Relaxed structures from a DFT study of these cases:
- the reaction InCl3(N2H4)* + N2H4(g) → InCl3(N2H4)2* at a top In atom (originally bonded to 5 O) on bare bixbyite In2O3(111)
- the reaction InCl3(N2H4)2* + 3 H* (on O) → In vacancy holding 3 H + InCl3(N2H4)2(g) at a top In atom (originally bonded to 5 O) on bare bixbyite In2O3(111)
- the reaction In* + 3 HCl(g) + 2 N2H4(g) → In vacancy holding 3 H + InCl3(N2H4)2(g) at a top In atom (originally bonded to 5 O) on bare bixbyite In2O3(111)
- the etch reaction 1/2 In2O3(s) + 3 HCl(g) + 2 N2H4(g) → InCl3(N2H4)2(g) + 1.5 H2O(g) of bulk In2O3 (Ia-3)
- a top In atom (originally bonded to 5 O) carrying 3 Cl and 1 N2H4 (the surface has 3 H on its O atoms) on bare bixbyite In2O3(111)
- a top In atom (originally bonded to 5 O) carrying 3 Cl and 2 N2H4 (the surface has 3 H on its O atoms) on bare bixbyite In2O3(111)

They can include metastable forms and reference structures, such as a clean host or a free molecule. Learned potentials proposed many of the starting structures, and made any amorphous part.

A slab (Cl3H11In48N4O72), relaxed in r2SCAN+rVV10 with the first 40 atoms held:
138
Lattice="14.3236 0 0 -7.1618 12.4046 0 0 0 27.5" pbc="T T F"
O -0.072 6.263 6
O 1.769 9.211 6
O -1.705 9.331 6
O 3.417 6.011 6.369
O -3.668 6.436 6.37
O 0.243 12.359 6.369
O 10.505 0.03 6.508
O 8.788 2.981 6.468
O 1.933 3.287 6.508
O 5.347 3.3 6.468
O 7.343 6.12 6.468
O 9.039 9.083 6.508
In -0.003 8.268 6.784
In 6.966 1.944 6.857
In 9.152 5.06 6.857
In 5.36 5.396 6.857
In -1.804 5.543 6.966
In 3.259 8.071 6.965
In -1.463 11.191 6.966
In 10.611 2.016 7.104
In 3.6 2.203 7.105
In 1.517 5.307 7.093
In 7.267 8.181 7.105
In -3.327 8.433 7.094
In 1.802 11.065 7.093
In 0.326 2.225 7.333
In -5.4 11.005 7.333
In 5.066 11.575 7.333
O 1.904 0.682 7.372
O 12.775 1.308 7.37
O 6.798 10.41 7.373
O 5.116 0.781 7.595
O 11.085 4.04 7.595
O 5.277 7.579 7.595
O -0.346 4.232 7.854
O 3.665 9.989 7.854
O -3.326 10.585 7.854
O 1.596 7.308 8.069
O -1.633 7.364 8.07
O 0.03 10.133 8.069
O 7.241 2.183 8.949
O 8.767 5.142 8.944
O 5.431 5.056 8.975
O 10.52 1.803 9.223
O 3.488 2.383 9.245
O 7.476 8.207 9.235
O 1.962 4.841 9.4
O -3.926 8.294 9.355
O 1.975 11.63 9.369
O 0.299 1.992 9.461
O -5.585 11.147 9.477
O 5.295 11.672 9.477
In 10.514 3.978 9.728
In 2.051 0.845 9.777
In 5.375 1.325 9.79
In 12.576 1.362 9.821
In 5.581 7.119 9.764
In 6.87 10.215 9.866
In -0.002 4.146 9.962
In 7.128 4.126 9.986
In -3.577 10.319 9.967
In 3.583 10.33 9.982
In 1.751 6.893 10.105
In -2.058 7.432 10.108
In 0.3 10.446 10.12
In 8.72 1.135 10.173
In 8.955 6.969 10.157
In 3.826 4.238 10.321
O -0.294 6.279 10.453
O 1.898 8.979 10.483
O -1.591 9.549 10.48
O -1.948 3.401 10.569
O 5.198 9.033 10.614
O -3.244 12.373 10.581
O 10.809 5.859 10.665
O 6.832 0.071 10.764
O 3.794 6.45 10.755
O 8.874 3.23 10.968
O 7.091 6.082 11.001
O 5.565 3.089 11.052
O 1.636 0.981 11.831
O 12.705 0.971 11.876
O 7.193 10.526 11.923
O 0.267 4.069 12.086
O -3.811 10.108 12.125
O 3.49 10.689 12.108
O 9.113 0.731 12.297
O 9.206 7.512 12.321
O 3.153 4.253 12.422
O -1.988 7.519 12.37
H 6.445 2.56 12.537
O 0.326 10.259 12.452
In -0.377 6.067 12.599
O 1.475 7.009 12.624
In 2.078 9.124 12.627
In -1.755 9.592 12.639
In -3.869 12.237 12.689
In -1.552 2.985 12.846
In 10.704 6.053 12.784
In 3.558 6.27 12.868
In 5.372 9.598 12.876
In 0.031 12.403 12.882
In 11.063 0.189 13.009
In 1.725 2.805 12.955
In 9.031 2.894 13.038
In 14.3 0.037 13.104
In 7.413 6.422 13.062
In 8.696 9.489 13.107
O 6.968 2.179 13.295
H 4.208 2.32 13.34
H 5.479 4.648 13.357
O 3.797 8.253 13.446
O -1.971 4.995 13.458
O 8.957 4.982 13.47
O 10.918 2.259 13.629
O 5.502 5.592 13.574
O -1.918 11.616 13.553
O 3.517 1.754 13.718
O 6.961 8.367 13.686
O 0.05 2.024 13.934
O -5.451 11.497 13.937
O 5.414 11.465 13.946
Cl -1.186 8.842 15.089
H 6.127 2.142 15.24
H 4.086 1.329 15.337
H -3.555 8.563 15.299
N -4.393 9.146 15.272
H -4.692 11.094 15.32
Cl 0.713 12.014 15.325
In -1.779 11.276 15.697
N -4.028 10.442 15.817
H 9.231 8.715 15.873
N 4.724 1.01 16.085
N 5.731 2.06 16.179
H 6.482 1.678 16.749
H -4.16 10.439 16.827
H 4.217 1.035 16.966
Cl -1.664 10.937 18.072

A slab (Cl3H11In48N4O72), relaxed in r2SCAN+rVV10 with the first 40 atoms held:
138
Lattice="14.3236 0 0 -7.1618 12.4046 0 0 0 27.5" pbc="T T F"
O -0.072 6.263 6
O 1.769 9.211 6
O -1.705 9.331 6
O 3.417 6.011 6.369
O -3.668 6.436 6.37
O 0.243 12.359 6.369
O 10.505 0.03 6.508
O 8.788 2.981 6.468
O 1.933 3.287 6.508
O 5.347 3.3 6.468
O 7.343 6.12 6.468
O 9.039 9.083 6.508
In -0.003 8.268 6.784
In 6.966 1.944 6.857
In 9.152 5.06 6.857
In 5.36 5.396 6.857
In -1.804 5.543 6.966
In 3.259 8.071 6.965
In -1.463 11.191 6.966
In 10.611 2.016 7.104
In 3.6 2.203 7.105
In 1.517 5.307 7.093
In 7.267 8.181 7.105
In -3.327 8.433 7.094
In 1.802 11.065 7.093
In 0.326 2.225 7.333
In -5.4 11.005 7.333
In 5.066 11.575 7.333
O 1.904 0.682 7.372
O 12.775 1.308 7.37
O 6.798 10.41 7.373
O 5.116 0.781 7.595
O 11.085 4.04 7.595
O 5.277 7.579 7.595
O -0.346 4.232 7.854
O 3.665 9.989 7.854
O -3.326 10.585 7.854
O 1.596 7.308 8.069
O -1.633 7.364 8.07
O 0.03 10.133 8.069
O 7.239 2.188 8.946
O 8.776 5.15 8.943
O 5.433 5.058 8.976
O 10.526 1.809 9.22
O 3.487 2.383 9.248
O 7.476 8.208 9.235
O 1.963 4.838 9.402
O -3.922 8.298 9.356
O 1.968 11.622 9.36
O 0.302 1.986 9.466
O -5.588 11.145 9.475
O 5.279 11.678 9.474
In 10.523 3.991 9.733
In 2.052 0.84 9.787
In 5.375 1.326 9.793
In 12.575 1.363 9.831
In 5.582 7.118 9.766
In 6.849 10.22 9.825
In 0 4.141 9.962
In 7.134 4.131 9.984
In -3.568 10.327 9.962
In 3.567 10.33 9.981
In 8.725 1.139 10.147
In 1.752 6.89 10.104
In -2.049 7.442 10.12
In 0.284 10.433 10.123
In 8.964 6.969 10.154
In 3.829 4.234 10.323
O -0.292 6.273 10.453
O 1.884 8.976 10.491
O -1.605 9.551 10.506
O -1.945 3.401 10.57
O 5.183 9.034 10.598
O -3.247 12.382 10.585
O 6.843 0.061 10.741
O 10.817 5.872 10.684
O 3.794 6.445 10.758
O 8.879 3.242 10.958
O 7.101 6.086 10.998
O 5.574 3.093 11.054
O 1.64 0.96 11.854
O 12.707 0.973 11.889
O 7.143 10.566 11.875
O 0.27 4.047 12.088
O -3.826 10.122 12.109
O 3.468 10.687 12.109
O 9.135 0.75 12.246
O 9.214 7.53 12.322
O 3.161 4.241 12.428
O -1.952 7.524 12.4
H 6.462 2.562 12.548
O 0.286 10.218 12.48
In -0.371 6.05 12.597
O 1.477 6.995 12.636
In 2.059 9.117 12.637
In -1.799 9.611 12.698
In -3.871 12.233 12.713
In 10.725 6.084 12.814
In 0.072 12.397 12.847
In -1.548 2.973 12.86
In 3.557 6.265 12.87
In 5.336 9.603 12.856
In 11.053 0.188 13.018
In 1.732 2.797 12.958
In 9.05 2.907 13.026
In 8.626 9.501 12.973
In 14.298 0.022 13.12
In 7.421 6.413 13.062
O 6.995 2.185 13.3
H 5.48 4.643 13.257
O 3.783 8.25 13.447
H 4.184 2.272 13.492
O -1.962 4.982 13.457
O 8.975 4.995 13.453
O 5.507 5.568 13.546
O -1.891 11.744 13.517
O 10.919 2.253 13.645
O 6.937 8.369 13.608
O 3.458 1.723 13.823
O -5.456 11.382 13.943
O 5.405 11.458 13.944
O 0.064 2.003 13.956
H 6.032 1.948 15.016
Cl -2.146 9.15 15.181
Cl 0.933 11.893 15.17
H -4.635 11.438 15.475
H 2.744 1.277 15.637
In -1.777 11.708 15.69
N 5.691 1.542 15.896
H 4.791 1.972 16.098
N -3.994 11.839 16.194
N 2.752 0.783 16.528
H 7.501 1.577 16.687
H 1.781 0.743 16.831
N 6.604 1.99 16.937
H -4.021 11.294 17.052
H 6.327 1.471 17.77
Cl -1.274 11.271 17.99
